## VAg₃ (Pm3̄m, No. 221)
DFT-PBEsol results
bulk modulus B0: 117 GPa

## Mg₂CdZnO₄ (P4̄m2, No. 115), +1% [001] uniaxial strain
hybrid DFT (HSE06) results
theoretical lowest direct bandgap: 2.911 eV

## Ag₂CaSrCl₆ (R3, No. 146)
DFT (LDA) results
remark: doubtful
mh* (harmonic average over directions): 1.139 m_e

## cubic calcium fluoride, +2.25% [110]/[001] shear strain
SevenNet-l3i5 (machine-learned potential) results
lowest optical-branch frequency at the BZ center (negative for an imaginary mode): 206.2 cm-1